Simulation summary

We ran rev-vdW-DF2 on CH₃C(C)NCCH₂ adsorbed on Al/Cu-terminated η2-CuAl(001) (axes b < c < a) and found that its closest C(ads)–Al(surf) contact is 1.94 Å, its closest C(ads)–Cu(surf) contact is 2.13 Å, its closest N(ads)–Al(surf) contact is 1.93 Å, its maximum C-C bond length within the adsorbate is 1.51 Å and its maximum C-N bond length within the adsorbate is 1.45 Å.
When CH₂CH(CH₂)NC(CH₃)NC(CH₂)CH₂ on Al-terminated NiAl(100) is calculated with rev-vdW-DF2, the closest C(ads)–Al(surf) contact is 2.04 Å, the closest N(ads)–Al(surf) contact is 1.93 Å, the maximum C-C bond length within the adsorbate is 1.55 Å and the maximum C-N bond length within the adsorbate is 1.49 Å.